Calculated properties

Mo$_{2}$C [No. 60], Bi at the Mo position | optB86b-vdW on r2SCAN geometries (remark: not checked against measurements) | solution energy (against bulk Bi and bulk Mo) 5.22 eV
TaB$_{2}$ [No. 191], Mg diffusion by exchange with a vacancy, on the Ta sublattice, in a pair with one Ta vacancy | DFT-r2SCAN (remark: not checked against measurements; the ideal crystal is unstable in this method; a structure wasn't relaxed in its final electronic state) | solute-vacancy binding energy (positive if they attract) 0.02 eV
clean (0001) surface of β-Si$_{3}$N$_{4}$, C atom (bonded to H, 2 C and Pt; one of 2 alike) of intact adsorbed Pt(MeCp)Me3, coverage 0.67 × 10¹⁴ cm⁻² | r2SCAN on r2SCAN+rVV10 geometries (remark: the surface is metastable, as it has a lower form; partly dissociated, with a bond stretched by over 18%; at best metastable, as a reacted form is lower) | Bader charge of C (ground state) -0.02 e | Bader charge of C (with the core hole, counting its charge) -1.19 e | adsorbate's gain of Bader electrons with the core hole (which overstates the charge transfer) 0.20 | range of the initial-state C 1s shifts over the like atoms (highest less lowest) 0.12 eV
intermediate in the aqueous cleavage of the Si-O bond of Si(C(CH3)3)(OH)2-OSiH3 (a cluster model of a low-k film or a silane's monolayer) by acid hydrolysis with H3O⁺, 3 further explicit waters, etchant at 1 mol/L, associative path; at this point: adduct | B3LYP-D4/C-PCM | Si-O distance (bond to the leaving group) 1.892 Å
AlN(10$\bar{1}$0) with 1 ML OH atop surface Al and 1 ML H atop surface N (one per site), band of the bend of OH bonded to Al and Hf (the lower in wavenumber of 2 such; one mode per cell) at the reacting site after the step O-H* + Hf(NMe2)4 → O-Hf(NMe2)3* + HNMe2, computational cell 0.9 nm² in area | DFT-PBEsol (remark: not checked against measurements; the product may have lower forms; less sure, as it couples to atoms that were held) | infrared intensity (per cell, field normal to the surface) 0.4 km/mol
amorphous 1:2:1 indium-gallium-zinc oxide, O atom (neighbours Ga at 1.85 Å (which has 4 O), Zn at 1.91 Å (4 O), In at 2.18 Å (6 O)), non-defective cell, melt-quench realization 8 | LAK ΔSCF on r2SCAN geometries (remark: not checked against measurements; a learned potential made the glass) | core-level O 1s binding-energy shift (relative to its element's mean in the defect-free film) -0.06 eV
clean TiO$_{2}$-terminated (001) surface of tetragonal SrTiO$_{3}$, etch step *TiF3 + HF(g) → *TiF3-F + H (on 1 O), where F is shared with Ti, Sr and Sr (HF splitting its H-F bond; once the site has reacted with 3 HF), periodic surface cell, 1.21 nm² in area | HSE06-D3(BJ)//r2SCAN+rVV10 (remark: not checked against measurements; the product isn't quite the equation's) | reverse barrier (from an intermediate) 1.09 eV
sinoite (Si$_{2}$N$_{2}$O), Ni at the Si position, net spin moment: 4 μB for charge 0, 3 μB for charge -1 | DFT-r2SCAN (remark: the spin is unsure) | mass-weighted displacement ΔQ between the charge states (0/-1) 0.86 amu^½ Å | largest displacement of an atom between the charge states (0/-1) 0.08 Å
dissociation of CHC* into C2* and H* on the Si-terminated NbSi$_{2}$(10$\bar{1}$2) surface precovered with 11.7 Si atoms/nm², slab area 1.53 × 10⁻¹⁴ cm² per cell | r2SCAN+rVV10//rev-vdW-DF2 (remark: the same calculation in rev-vdW-DF2 missed its lab check on clean surfaces' barriers; the surface itself rearranges; the layer rearranges into a lower form than its reference; the layer has a lower arrangement that the search missed; the barrier may be too high, as the path starts above the reactants' lowest state; a lower path, on which other bonds change too, may exist) | reverse activation barrier from the separately adsorbed products 1.80 eV
reaction Si2Cl6* → 2 SiCl3* on Si-terminated tetragonal MoSi2(112) precovered with 2.4 (CH3)3CN per nm², slab area 1.65 × 10⁻¹⁴ cm² per cell | harmonic transition-state theory on optB88-vdW//rev-vdW-DF2 (remark: the same calculation in rev-vdW-DF2 missed its lab check on clean surfaces' barriers; only an estimate, as no saddle converged; may be too fast, as any rise to the separated fragments isn't counted) | log10 of the forward rate constant in s⁻¹ (200 °C) -0.1 | log10 of the forward rate constant in s⁻¹ (300 °C) 2.4 | log10 of the forward rate constant in s⁻¹ (400 °C) 4.2 | log10 of the reaction probability per collision from the gas (300 °C, if the layer doesn't block it) -8.5
α-cristobalite SiO$_{2}$(101) at a hydroxyl coverage of 4.9 nm⁻² (one OH per silanol Si), reaction O-InEt2* + NH3 → O-InEt(NH2)* + C2H6 (co-reactant's ligand exchange; following O-H* + InEt3 → O-InEt2* + C2H6; the grafted In is bonded to one O and one OH of the surface), simulation box cross-sectional area: 1.63 nm2 | r2SCAN+rVV10 (remark: not checked against measurements; includes a rearrangement of the surface) | adsorption energy before reaction (negative if bound) -0.80 eV
Ta at an W site in a-W$_{50}$Si$_{20}$N$_{30}$, average over sites | RPBE on r2SCAN geometries (remark: not checked against measurements; a learned potential made the glass; some hops don't start from their lowest state; sites were chosen for an easy hop of the host's atom) | binding energy to a neighbouring W vacancy (positive if they attract) 0.10 eV | barrier to hop into a neighbouring W vacancy 0.97 eV | activation energy of the vacancy hop relative to W's own (barrier difference less binding) -0.27 eV
amorphous Al$_{2}$O$_{3}$ film on amorphous InGa$_{3}$Zn$_{2}$O$_{8}$, O atom (bonded to 3 Al at 1.79 to 1.86 Å; 1.2 Å into the amorphous Al2O3 from the interface) in a stack | HSE06 ΔSCF (remark: atoms' shifts narrowly missed their lab check; one small model of the interface) | core-level O 1s binding-energy shift (relative to the mean line inside the amorphous Al2O3) 0.34 eV
single Sr atom on Te-deficient freestanding monolayer 1H-MoTe$_{2}$, one Te atom removed from the top surface, at the saddle point for penetration through the sheet | r2SCAN+rVV10 | deformation energy of the sheet 4.90 eV
bimolecular oxidative-addition reaction between RhCl(PF3)(g) and HBr(g) producing RhHBrCl(PF3)(g) | CCSD(T)//ωB97X-D3(BJ) (remark: the same calculation in ωB97M-V missed its lab check on transition metals' reaction enthalpies) | reaction enthalpy at 298 K -159.3 kJ/mol
Al$_{2}$O$_{3}$ (amorphous, 7.2 surface OH per nm²), surface O atom (bonded to H and 2 Al, and to Hf of the adsorbate; donating an H bond to O; 1.2 Å below the adsorbate-free surface's top heavy atom) beside intact adsorbed Hf(NEtMe)4, coverage 0.45 × 10¹⁴ cm⁻² | r2SCAN on r2SCAN+rVV10 geometries (remark: one small patch, and a learned potential made the glass; the surface is metastable, as it has a lower form; at best metastable, as a reacted form is lower) | Bader charge of O (ground state) -1.53 e | Bader charge of O (with the core hole, counting its charge) -0.92 e